DFT results

1. film of Ba$_{2}$Nb$_{5}$O$_{9}$(001) on MgO(100): r2SCAN+rVV10 (remark: this method failed a lab check: work of separation) work of separation 2.00 J/m²
2. Pnma TiSi(210) on P21/c HfO2(10-1), fit 2: r2SCAN+rVV10 (remark: this method failed a lab check: work of separation) work of separation 1.24 J/m²
3. film of MgAl$_{2}$O$_{4}$(110) on ZnGa$_{2}$O$_{4}$(110): r2SCAN+rVV10 work of separation 4.19 J/m², shortest distance across 1.92 Å, interface dipole -0.888 eV
4. film of MnGa(110) on cubic LaAlO$_{3}$(100): r2SCAN+rVV10 (remark: this method failed a lab check: work of separation) work of separation 1.57 J/m²
5. film of Au(110) on BaZrO$_{3}$(100), lattice match 3: r2SCAN+rVV10 (remark: this method failed a lab check: work of separation) work of separation 1.17 J/m²
6. Im-3m Cs(100) on Fm-3m MgO(100): r2SCAN+rVV10 (remark: this method failed a lab check: work of separation) work of separation 0.173 J/m²
7. film of RbF(100) on RbO(001): r2SCAN+rVV10 work of separation 0.207 J/m², shortest distance across 2.76 Å, interface dipole -0.589 eV
8. film of CaF$_{2}$(110) on K$_{2}$SO$_{4}$(001): r2SCAN+rVV10 work of separation 0.542 J/m², shortest distance across 2.57 Å, interface dipole 0.722 eV
9. P63mc BeO(10-10) on P-3c1 Mg4Ta2O9(0001): r2SCAN+rVV10 work of separation 1.60 J/m², shortest distance across 1.70 Å, interface dipole 1.29 eV
10. film of body-centered cubic W(100) on ZrN(100): r2SCAN+rVV10 work of separation 6.32 J/m², shortest distance across 2.14 Å, contact potential 2.03 eV
11. Pnnm Ti2Se(010) on P63/mmc Ti3Al(0001): r2SCAN+rVV10 work of separation 3.22 J/m², shortest distance across 2.38 Å, contact potential -0.577 eV
12. film of ZnSe(110) on Ba$_{3}$As$_{14}$(010): r2SCAN+rVV10 work of separation 0.189 J/m², shortest distance across 2.40 Å, interface dipole -0.199 eV